Relaxed structures from a DFT study of a neutral S atom on C's site in H-covered 3C-SiC(001)-2×1

They can include metastable forms and reference structures, such as a clean host or a free molecule. Learned potentials proposed many of the starting structures, and made any amorphous part.

A slab (C111H32SSi112), relaxed in r2SCAN+rVV10 with the first 48 atoms held:
256
Lattice="12.311 0 0 0 12.311 0 0 0 30" pbc="T T F"
H 0.355 1.539 6
H 2.723 1.539 6
H 6.511 1.539 6
H 8.878 1.539 6
H 0.355 4.617 6
H 2.723 4.617 6
H 6.511 4.617 6
H 8.878 4.617 6
H 0.355 7.694 6
H 2.723 7.694 6
H 6.511 7.694 6
H 8.878 7.694 6
H 0.355 10.772 6
H 2.723 10.772 6
H 6.511 10.772 6
H 8.878 10.772 6
C 0.739 1.539 7.01
C 2.339 1.539 7.01
C 6.894 1.539 7.01
C 8.494 1.539 7.01
C 0.739 4.617 7.01
C 2.339 4.617 7.01
C 6.894 4.617 7.01
C 8.494 4.617 7.01
C 0.739 7.694 7.01
C 2.339 7.694 7.01
C 6.894 7.694 7.01
C 8.494 7.694 7.01
C 0.739 10.772 7.01
C 2.339 10.772 7.01
C 6.894 10.772 7.01
C 8.494 10.772 7.01
Si 0 0 7.913
Si 3.078 0 7.913
Si 6.156 0 7.913
Si 9.233 0 7.913
Si 0 3.078 7.913
Si 3.078 3.078 7.913
Si 6.156 3.078 7.913
Si 9.233 3.078 7.913
Si 0 6.156 7.913
Si 3.078 6.156 7.913
Si 6.156 6.156 7.913
Si 9.233 6.156 7.913
Si 0 9.233 7.913
Si 3.078 9.233 7.913
Si 6.156 9.233 7.913
Si 9.233 9.233 7.913
C 4.617 -0.001 8.927
C 4.617 3.077 8.927
C 10.773 3.076 8.925
C 4.617 6.156 8.927
C 10.773 6.157 8.925
C 4.617 9.235 8.927
C 10.773 9.236 8.924
C 10.773 12.309 8.924
C 1.538 3.076 9.146
C 7.694 3.077 9.147
C 1.538 6.157 9.146
C 7.694 6.156 9.147
C 1.537 9.236 9.144
C 7.694 9.235 9.147
C 1.537 12.309 9.144
C 7.694 12.31 9.147
Si 4.617 1.536 10.095
Si 10.777 1.534 10.092
Si 4.613 4.617 10.094
Si 10.775 4.617 10.091
Si 4.617 7.697 10.095
Si 10.777 7.7 10.092
Si 4.616 10.772 10.101
Si 10.771 10.772 10.1
Si 1.534 1.534 10.151
Si 7.694 1.537 10.154
Si 1.536 4.617 10.151
Si 7.698 4.617 10.153
Si 1.534 7.699 10.151
Si 7.694 7.697 10.154
Si 1.538 10.772 10.157
Si 7.694 10.772 10.159
C 3.103 1.53 11.208
C 6.125 1.537 11.213
C 9.269 1.53 11.207
C 12.281 1.536 11.211
C 3.104 4.617 11.207
C 6.125 4.617 11.217
C 9.268 4.617 11.206
C 12.281 4.617 11.216
C 3.103 7.703 11.208
C 6.125 7.697 11.213
C 9.269 7.703 11.207
C 12.281 7.698 11.211
C 3.106 10.772 11.214
C 6.125 10.772 11.22
C 9.263 10.772 11.215
C 12.281 10.772 11.218
Si 6.133 0.003 12.309
Si 12.289 0.002 12.306
Si 3.075 3.069 12.281
Si 6.134 3.07 12.292
Si 9.28 3.07 12.281
Si 12.29 3.07 12.3
Si 3.075 6.164 12.281
Si 6.133 6.164 12.292
Si 9.28 6.164 12.281
Si 12.29 6.164 12.3
Si 3.095 9.24 12.306
Si 6.133 9.23 12.309
Si 9.257 9.24 12.306
Si 12.289 9.232 12.306
Si 3.095 12.305 12.306
Si 9.257 12.305 12.306
C 1.538 -0.001 13.382
C 10.772 -0.001 13.415
C 1.533 3.074 13.378
C 4.603 3.054 13.39
C 7.708 3.053 13.353
C 10.778 3.073 13.412
C 1.533 6.16 13.378
C 4.603 6.18 13.39
C 7.708 6.18 13.353
C 10.778 6.161 13.412
C 1.538 9.235 13.382
C 4.614 9.236 13.414
C 7.695 9.236 13.38
C 10.772 9.234 13.415
C 4.614 12.309 13.414
C 7.695 12.309 13.38
Si 4.357 4.617 14.312
Si 7.961 4.617 14.291
Si 1.53 1.535 14.479
Si 4.61 1.526 14.49
Si 7.699 1.526 14.478
Si 10.779 1.535 14.49
Si 1.514 4.617 14.47
Si 10.795 4.617 14.48
Si 1.53 7.699 14.48
Si 4.61 7.708 14.49
Si 7.699 7.707 14.477
Si 10.779 7.699 14.49
Si 1.54 10.772 14.482
Si 4.608 10.772 14.493
Si 7.701 10.772 14.481
Si 10.769 10.772 14.492
C 3.079 1.538 15.582
C 6.152 1.506 15.576
C 9.235 1.538 15.58
C 12.308 1.538 15.583
C 3.046 4.617 15.593
S 6.155 4.618 15.582
C 9.266 4.617 15.59
C 12.308 4.617 15.584
C 3.079 7.696 15.582
C 6.152 7.728 15.575
C 9.235 7.696 15.58
C 12.308 7.696 15.583
C 3.079 10.773 15.583
C 6.152 10.772 15.58
C 9.235 10.773 15.581
C 12.307 10.773 15.581
Si 12.299 0.001 16.673
Si 3.075 3.071 16.677
Si 9.253 3.071 16.675
Si 12.298 3.071 16.673
Si 3.075 6.164 16.677
Si 9.254 6.163 16.675
Si 12.298 6.164 16.673
Si 3.085 9.242 16.677
Si 9.246 9.241 16.675
Si 12.299 9.233 16.673
Si 6.144 9.258 16.688
Si 3.085 12.304 16.677
Si 6.144 12.287 16.688
Si 9.246 12.304 16.674
Si 6.139 2.819 16.858
Si 6.14 6.418 16.86
C 1.537 0 17.739
C 1.535 3.076 17.74
C 1.535 6.159 17.74
C 1.537 9.234 17.739
C 7.699 9.24 17.745
C 7.698 12.306 17.745
C 10.77 0 17.79
C 4.591 3.063 17.823
C 7.715 3.063 17.767
C 10.771 3.076 17.791
C 4.59 6.171 17.823
C 7.716 6.17 17.767
C 10.771 6.158 17.791
C 4.611 9.24 17.798
C 10.77 9.234 17.79
C 4.611 12.306 17.798
Si 1.531 1.535 18.809
Si 7.702 1.514 18.838
Si 1.541 4.617 18.804
Si 7.702 4.617 18.821
Si 1.531 7.699 18.809
Si 7.701 7.72 18.837
Si 1.54 10.773 18.807
Si 7.703 10.773 18.817
Si 4.605 1.513 18.934
Si 10.775 1.535 18.901
Si 4.609 4.617 18.921
Si 10.769 4.617 18.896
Si 4.605 7.721 18.934
Si 10.775 7.699 18.901
Si 4.608 10.773 18.912
Si 10.769 10.773 18.899
C 0.017 1.538 19.948
C 0.018 4.617 19.938
C 6.177 4.617 19.947
C 0.017 7.696 19.948
C 0.017 10.773 19.942
C 3.045 1.532 19.96
C 6.174 1.533 19.967
C 9.222 1.532 19.962
C 3.053 4.617 19.954
C 9.217 4.617 19.953
C 3.045 7.702 19.961
C 6.174 7.701 19.968
C 9.222 7.702 19.962
C 3.051 10.773 19.957
C 6.176 10.773 19.951
C 9.218 10.773 19.958
Si 0.341 3.08 20.98
Si 2.72 3.078 20.991
Si 6.506 3.077 20.993
Si 8.888 3.077 20.99
Si 0.341 6.155 20.98
Si 2.72 6.157 20.991
Si 6.506 6.157 20.993
Si 8.888 6.157 20.99
Si 0.337 9.236 20.984
Si 2.715 9.24 20.999
Si 6.506 9.241 21.001
Si 8.891 9.24 21
Si 0.337 12.309 20.984
Si 2.715 12.306 20.998
Si 6.506 12.304 21.001
Si 8.891 12.305 21
H 3.435 3.078 22.293
H 5.79 3.094 22.294
H 9.596 3.081 22.296
H 11.936 3.085 22.281
H 5.79 6.139 22.294
H 11.936 6.149 22.282
H 3.435 6.156 22.294
H 9.596 6.153 22.296
H 3.429 9.236 22.301
H 9.595 9.241 22.307
H 11.926 9.239 22.282
H 5.79 9.251 22.302
H 3.43 12.309 22.301
H 5.79 12.295 22.302
H 9.596 12.304 22.307
H 11.926 12.307 22.282

A slab (C111H32SSi112), relaxed in r2SCAN+rVV10 with the first 48 atoms held:
256
Lattice="12.311 0 0 0 12.311 0 0 0 30" pbc="T T F"
H 0.355 1.539 6
H 2.723 1.539 6
H 6.511 1.539 6
H 8.878 1.539 6
H 0.355 4.617 6
H 2.723 4.617 6
H 6.511 4.617 6
H 8.878 4.617 6
H 0.355 7.694 6
H 2.723 7.694 6
H 6.511 7.694 6
H 8.878 7.694 6
H 0.355 10.772 6
H 2.723 10.772 6
H 6.511 10.772 6
H 8.878 10.772 6
C 0.739 1.539 7.01
C 2.339 1.539 7.01
C 6.894 1.539 7.01
C 8.494 1.539 7.01
C 0.739 4.617 7.01
C 2.339 4.617 7.01
C 6.894 4.617 7.01
C 8.494 4.617 7.01
C 0.739 7.694 7.01
C 2.339 7.694 7.01
C 6.894 7.694 7.01
C 8.494 7.694 7.01
C 0.739 10.772 7.01
C 2.339 10.772 7.01
C 6.894 10.772 7.01
C 8.494 10.772 7.01
Si 0 0 7.913
Si 3.078 0 7.913
Si 6.156 0 7.913
Si 9.233 0 7.913
Si 0 3.078 7.913
Si 3.078 3.078 7.913
Si 6.156 3.078 7.913
Si 9.233 3.078 7.913
Si 0 6.156 7.913
Si 3.078 6.156 7.913
Si 6.156 6.156 7.913
Si 9.233 6.156 7.913
Si 0 9.233 7.913
Si 3.078 9.233 7.913
Si 6.156 9.233 7.913
Si 9.233 9.233 7.913
C 4.617 0 8.932
C 10.772 0 8.932
C 4.614 3.072 8.926
C 10.774 3.072 8.926
C 4.615 6.155 8.93
C 10.774 6.156 8.93
C 4.614 9.239 8.926
C 10.775 9.239 8.926
C 1.539 3.076 9.146
C 7.694 3.075 9.147
C 1.539 9.235 9.146
C 7.694 9.236 9.147
C 1.539 0 9.152
C 7.694 0 9.153
C 1.539 6.155 9.155
C 7.694 6.155 9.156
Si 4.614 1.533 10.11
Si 10.775 1.533 10.11
Si 4.593 4.611 10.09
Si 10.796 4.611 10.09
Si 4.592 7.7 10.09
Si 10.796 7.7 10.09
Si 4.614 10.778 10.11
Si 10.775 10.778 10.11
Si 1.539 1.54 10.163
Si 7.694 1.54 10.165
Si 1.539 4.609 10.16
Si 7.694 4.61 10.153
Si 1.539 7.702 10.16
Si 7.694 7.701 10.153
Si 1.539 10.771 10.163
Si 7.694 10.771 10.165
C 3.106 1.539 11.226
C 6.127 1.537 11.226
C 9.262 1.537 11.225
C 12.283 1.539 11.226
C 3.098 4.61 11.226
C 6.114 4.589 11.201
C 9.275 4.589 11.201
C 12.291 4.61 11.226
C 3.098 7.701 11.226
C 6.114 7.722 11.201
C 9.275 7.722 11.201
C 12.291 7.701 11.226
C 3.106 10.772 11.226
C 6.127 10.774 11.225
C 9.262 10.774 11.225
C 12.283 10.772 11.226
Si 5.867 6.156 12.127
Si 9.522 6.156 12.127
Si 3.099 0 12.313
Si 6.129 0 12.314
Si 9.26 0 12.313
Si 12.29 0 12.313
Si 3.089 3.073 12.313
Si 6.129 3.064 12.314
Si 9.26 3.064 12.314
Si 12.299 3.073 12.313
Si 0.009 6.155 12.302
Si 3.069 6.155 12.302
Si 3.089 9.238 12.313
Si 6.129 9.247 12.314
Si 9.26 9.247 12.314
Si 12.3 9.238 12.313
C 1.539 0 13.394
C 4.616 0 13.424
C 7.694 0 13.393
C 10.773 0 13.424
C 7.694 3.045 13.394
C 1.539 3.076 13.399
C 4.616 3.076 13.426
C 10.773 3.076 13.426
C 1.539 6.155 13.401
C 4.582 6.155 13.433
S 7.694 6.155 13.39
C 10.806 6.155 13.433
C 1.539 9.235 13.399
C 4.616 9.235 13.426
C 10.773 9.235 13.426
C 7.694 9.266 13.393
Si 1.539 1.539 14.5
Si 4.613 1.531 14.51
Si 7.694 1.513 14.514
Si 10.776 1.531 14.51
Si 1.539 4.609 14.501
Si 4.604 4.609 14.509
Si 10.785 4.609 14.509
Si 1.539 7.702 14.501
Si 4.604 7.702 14.509
Si 10.785 7.702 14.509
Si 1.539 10.772 14.5
Si 4.613 10.78 14.51
Si 7.694 10.797 14.514
Si 10.776 10.78 14.51
Si 7.694 4.36 14.683
Si 7.694 7.949 14.681
C 3.08 1.537 15.596
C 6.148 1.532 15.6
C 9.241 1.532 15.6
C 12.309 1.537 15.596
C 3.079 4.614 15.596
C 6.129 4.602 15.622
C 9.26 4.602 15.622
C 12.31 4.614 15.596
C 3.079 7.697 15.596
C 6.129 7.709 15.622
C 9.26 7.709 15.622
C 12.31 7.697 15.596
C 3.08 10.774 15.596
C 6.147 10.779 15.6
C 9.241 10.779 15.6
C 12.309 10.774 15.596
Si 3.091 0 16.686
Si 6.136 0 16.694
Si 9.253 0 16.694
Si 12.298 0 16.686
Si 3.084 3.073 16.685
Si 6.132 3.052 16.712
Si 9.256 3.052 16.712
Si 12.305 3.073 16.685
Si 3.092 6.155 16.682
Si 6.136 6.155 16.7
Si 9.252 6.155 16.7
Si 12.297 6.155 16.682
Si 3.084 9.238 16.685
Si 12.305 9.238 16.685
Si 6.133 9.259 16.711
Si 9.256 9.259 16.711
C 1.539 6.155 17.746
C 7.694 6.155 17.75
C 1.539 0 17.752
C 4.613 0 17.812
C 7.694 0 17.754
C 10.776 0 17.812
C 1.539 3.076 17.753
C 4.608 3.071 17.814
C 7.694 3.072 17.76
C 10.781 3.071 17.814
C 4.614 6.155 17.808
C 10.775 6.155 17.808
C 1.539 9.235 17.753
C 4.608 9.24 17.814
C 7.694 9.239 17.76
C 10.781 9.24 17.814
Si 1.539 1.538 18.823
Si 7.694 1.535 18.831
Si 1.539 4.616 18.818
Si 7.694 4.613 18.825
Si 1.539 7.694 18.818
Si 7.694 7.698 18.825
Si 1.539 10.773 18.823
Si 7.694 10.776 18.831
Si 4.611 1.534 18.925
Si 10.777 1.534 18.925
Si 4.614 4.616 18.919
Si 10.775 4.616 18.919
Si 4.614 7.695 18.919
Si 10.775 7.695 18.919
Si 4.611 10.777 18.925
Si 10.777 10.777 18.925
C 0.023 1.537 19.965
C 3.054 1.537 19.965
C 6.174 1.537 19.964
C 9.215 1.537 19.964
C 0.022 4.617 19.958
C 3.056 4.617 19.958
C 6.175 4.616 19.957
C 9.214 4.616 19.957
C 0.022 7.694 19.958
C 3.056 7.694 19.957
C 6.175 7.694 19.957
C 9.214 7.694 19.957
C 0.023 10.773 19.965
C 3.054 10.773 19.965
C 6.174 10.773 19.964
C 9.215 10.773 19.964
Si 0.35 0 21.004
Si 2.728 0 21.004
Si 6.503 0 21.004
Si 8.885 0 21.004
Si 0.349 3.079 20.998
Si 2.728 3.079 20.998
Si 6.504 3.078 20.997
Si 8.885 3.078 20.997
Si 0.349 6.155 20.995
Si 2.729 6.155 20.995
Si 6.504 6.155 20.995
Si 8.885 6.155 20.995
Si 0.349 9.232 20.998
Si 2.728 9.232 20.998
Si 6.504 9.232 20.998
Si 8.885 9.232 20.998
H 3.445 0 22.305
H 5.792 0 22.307
H 9.597 0 22.307
H 11.943 0 22.305
H 3.446 3.082 22.299
H 5.789 3.083 22.299
H 9.6 3.083 22.3
H 11.943 3.082 22.299
H 3.444 6.155 22.297
H 5.791 6.155 22.298
H 9.598 6.156 22.298
H 11.945 6.156 22.297
H 3.446 9.228 22.299
H 5.789 9.228 22.3
H 9.6 9.228 22.3
H 11.943 9.228 22.299

A slab (C111H32SSi112), relaxed in r2SCAN+rVV10 with the first 48 atoms held:
256
Lattice="12.311 0 0 0 12.311 0 0 0 30" pbc="T T F"
H 0.355 1.539 6
H 2.723 1.539 6
H 6.511 1.539 6
H 8.878 1.539 6
H 0.355 4.617 6
H 2.723 4.617 6
H 6.511 4.617 6
H 8.878 4.617 6
H 0.355 7.694 6
H 2.723 7.694 6
H 6.511 7.694 6
H 8.878 7.694 6
H 0.355 10.772 6
H 2.723 10.772 6
H 6.511 10.772 6
H 8.878 10.772 6
C 0.739 1.539 7.01
C 2.339 1.539 7.01
C 6.894 1.539 7.01
C 8.494 1.539 7.01
C 0.739 4.617 7.01
C 2.339 4.617 7.01
C 6.894 4.617 7.01
C 8.494 4.617 7.01
C 0.739 7.694 7.01
C 2.339 7.694 7.01
C 6.894 7.694 7.01
C 8.494 7.694 7.01
C 0.739 10.772 7.01
C 2.339 10.772 7.01
C 6.894 10.772 7.01
C 8.494 10.772 7.01
Si 0 0 7.913
Si 3.078 0 7.913
Si 6.156 0 7.913
Si 9.233 0 7.913
Si 0 3.078 7.913
Si 3.078 3.078 7.913
Si 6.156 3.078 7.913
Si 9.233 3.078 7.913
Si 0 6.156 7.913
Si 3.078 6.156 7.913
Si 6.156 6.156 7.913
Si 9.233 6.156 7.913
Si 0 9.233 7.913
Si 3.078 9.233 7.913
Si 6.156 9.233 7.913
Si 9.233 9.233 7.913
C 4.617 0 8.934
C 10.772 0 8.933
C 4.617 3.078 8.934
C 10.772 3.077 8.931
C 4.617 6.155 8.937
C 10.772 6.155 8.934
C 4.617 9.233 8.934
C 10.772 9.233 8.931
C 1.539 0 9.147
C 7.694 0 9.147
C 1.534 3.069 9.146
C 7.699 3.069 9.146
C 1.538 6.155 9.146
C 7.696 6.155 9.146
C 1.534 9.241 9.146
C 7.699 9.241 9.146
Si 4.617 1.544 10.114
Si 10.772 1.542 10.111
Si 1.514 4.606 10.143
Si 4.617 4.606 10.1
Si 7.719 4.606 10.143
Si 10.772 4.607 10.108
Si 1.514 7.705 10.143
Si 4.617 7.704 10.1
Si 7.719 7.705 10.143
Si 10.772 7.703 10.108
Si 4.617 10.767 10.114
Si 10.772 10.769 10.111
Si 1.535 1.532 10.165
Si 7.698 1.532 10.165
Si 1.535 10.779 10.165
Si 7.698 10.779 10.165
C 3.103 1.535 11.226
C 6.13 1.535 11.226
C 9.262 1.537 11.227
C 12.283 1.536 11.227
C 3.093 4.594 11.204
C 6.14 4.593 11.204
C 9.265 4.614 11.226
C 12.279 4.614 11.226
C 3.093 7.717 11.205
C 6.14 7.717 11.205
C 9.265 7.697 11.226
C 12.279 7.697 11.226
C 3.103 10.775 11.226
C 6.13 10.776 11.226
C 9.262 10.774 11.227
C 12.283 10.774 11.227
Si 2.84 6.155 12.131
Si 6.393 6.155 12.131
Si 3.09 0 12.316
Si 6.144 0 12.316
Si 9.252 0 12.316
Si 12.292 0 12.317
Si 3.091 3.064 12.313
Si 6.143 3.064 12.313
Si 9.261 3.073 12.313
Si 12.283 3.073 12.313
Si 9.277 6.155 12.307
Si 12.267 6.155 12.307
Si 3.09 9.247 12.312
Si 6.143 9.247 12.312
Si 9.261 9.237 12.313
Si 12.283 9.237 12.313
C 1.538 -0.001 13.397
C 4.617 0 13.423
C 7.695 0 13.397
C 10.772 0 13.427
C 4.617 3.042 13.419
C 1.538 3.076 13.397
C 7.695 3.076 13.397
C 10.772 3.076 13.426
C 1.508 6.155 13.407
S 4.617 6.155 13.43
C 7.725 6.155 13.407
C 10.772 6.155 13.432
C 1.538 9.235 13.397
C 7.695 9.235 13.397
C 10.772 9.234 13.426
C 4.617 9.268 13.418
Si 1.535 1.53 14.504
Si 4.617 1.512 14.522
Si 7.698 1.53 14.504
Si 10.772 1.54 14.509
Si 1.526 4.608 14.505
Si 7.707 4.608 14.505
Si 10.772 4.608 14.51
Si 1.526 7.702 14.505
Si 7.707 7.702 14.505
Si 10.772 7.702 14.51
Si 1.535 10.78 14.504
Si 4.617 10.798 14.522
Si 7.698 10.781 14.504
Si 10.772 10.771 14.509
Si 4.617 4.358 14.691
Si 4.617 7.953 14.691
C 3.077 1.532 15.601
C 6.156 1.532 15.601
C 9.237 1.538 15.597
C 12.307 1.538 15.597
C 3.058 4.601 15.625
C 6.175 4.601 15.625
C 9.238 4.613 15.598
C 12.306 4.613 15.598
C 3.058 7.709 15.624
C 6.175 7.709 15.625
C 9.238 7.697 15.598
C 12.306 7.697 15.598
C 3.077 10.778 15.601
C 6.156 10.778 15.601
C 9.237 10.773 15.597
C 12.307 10.773 15.597
Si 3.082 0 16.696
Si 6.151 0 16.696
Si 9.244 0 16.687
Si 12.3 0 16.687
Si 3.08 3.051 16.715
Si 6.153 3.051 16.716
Si 9.251 3.073 16.688
Si 12.293 3.073 16.688
Si 3.083 6.155 16.702
Si 6.15 6.155 16.702
Si 9.242 6.155 16.683
Si 12.302 6.155 16.683
Si 9.251 9.238 16.688
Si 12.293 9.238 16.688
Si 3.081 9.259 16.715
Si 6.153 9.26 16.716
C 1.535 0 17.76
C 4.617 0 17.81
C 7.698 0 17.76
C 10.772 0 17.806
C 1.529 3.071 17.763
C 4.616 3.071 17.82
C 7.704 3.07 17.763
C 10.772 3.076 17.809
C 1.537 6.155 17.755
C 4.616 6.155 17.807
C 7.697 6.155 17.755
C 10.772 6.155 17.8
C 1.53 9.24 17.763
C 4.617 9.239 17.82
C 7.704 9.24 17.763
C 10.772 9.234 17.809
Si 1.533 1.533 18.833
Si 7.7 1.533 18.833
Si 1.536 4.616 18.826
Si 7.697 4.616 18.826
Si 1.536 7.694 18.826
Si 7.698 7.694 18.826
Si 1.533 10.778 18.833
Si 7.7 10.778 18.833
Si 4.617 1.534 18.93
Si 10.772 1.538 18.919
Si 4.616 4.613 18.924
Si 10.772 4.616 18.914
Si 4.616 7.698 18.925
Si 10.772 7.694 18.914
Si 4.617 10.777 18.93
Si 10.772 10.773 18.919
C 0.016 1.537 19.968
C 3.054 1.536 19.967
C 6.178 1.536 19.967
C 9.217 1.537 19.968
C 0.018 4.617 19.959
C 3.055 4.616 19.96
C 6.178 4.616 19.96
C 9.215 4.617 19.959
C 0.018 7.693 19.959
C 3.055 7.694 19.96
C 6.178 7.694 19.96
C 9.215 7.693 19.959
C 0.016 10.773 19.968
C 3.054 10.774 19.967
C 6.179 10.774 19.967
C 9.217 10.773 19.968
Si 0.344 0 21.007
Si 2.725 0 21.007
Si 6.508 0 21.007
Si 8.889 0 21.007
Si 0.345 3.079 21
Si 2.727 3.078 21
Si 6.506 3.078 21
Si 8.888 3.079 20.999
Si 0.346 6.155 20.998
Si 2.726 6.155 20.998
Si 6.507 6.155 20.998
Si 8.887 6.155 20.998
Si 0.345 9.231 21
Si 2.726 9.232 21
Si 6.507 9.232 21
Si 8.888 9.231 21
H 3.443 0 22.308
H 5.79 0.001 22.308
H 9.605 -0.001 22.309
H 11.939 -0.001 22.309
H 3.44 3.081 22.303
H 5.793 3.081 22.303
H 9.599 3.082 22.303
H 11.945 3.082 22.303
H 3.445 6.155 22.298
H 5.788 6.155 22.298
H 9.603 6.155 22.299
H 11.941 6.155 22.299
H 3.44 9.229 22.303
H 5.793 9.23 22.303
H 9.599 9.228 22.304
H 11.945 9.228 22.304
